DFT results

compound & space group & system & functional & result \\
\hline
Cu$_{4}$Zn$_{2}$SiGeSe$_{8}$ & Amm2, #38 & - & HSE06 & photon energy at which the absorption coefficient reaches 10 μm⁻¹ 2.186 eV; power reflection coefficient at 589 nm 25.92 %; n at 589 nm 3.014; extinction coefficient at 589 nm 0.400; n at 193 nm 2.408; extinction coefficient at 193 nm 1.720 \\
Sc$_{3}$Ga$_{3}$Al$_{2}$N$_{8}$ & Cmm2, #35 & neutral gallium vacancy defect (site 2 of 2), 32-site supercell, all Δμ = 0 relative to the elemental phases & MACE-MPA-0 (machine-learned potential) & defect formation energy 6.33 eV \\
MgBi$_{2}$O$_{6}$ & P4$_{2}$/mnm, #136 & manganese-for-bismuth substitution, 1 out of 8 & r2SCAN & calculated ε(lowest unoccupied) − ε(highest occupied) 0.000 eV \\
Zn$_{2}$SiGeP$_{4}$ & I$\bar{4}$, #82 & neutral phosphorus-on-zinc antisite defect (site 1 of 2), 40-site supercell, all Δμ = 0 relative to the elemental phases & r2SCAN & defect formation energy 3.89 eV \\
Ti5Si3 & I4/mcm & neutral B interstitial, 32-atom cell & r2SCAN & D(E) averaged from about 0.4 eV below to about 0.4 eV above E$_{F}$ 0.918 states/eV per atom \\
Li$_{5}$ReN$_{4}$ & Pmmn, #59 & molybdenum-for-rhenium substitution, 1 out of 4 & r2SCAN & photon energy at which the absorption coefficient reaches 10 μm⁻¹ 3.647 eV; power reflection coefficient at 589 nm 16.92 %; n at 589 nm 2.397; extinction coefficient at 589 nm 0.045; n at 193 nm 2.024; extinction coefficient at 193 nm 1.145 \\
Br$_{4}$Cs$_{2}$I$_{2}$Th & I4/mmm & - & BEEF-vdW & calculated band-gap energy 3.35 eV \\
cadmium diiodide & - & mercury-for-cadmium substitution in a sheet, 1 out of 16 & r2SCAN & electron affinity χ 4.40 eV \\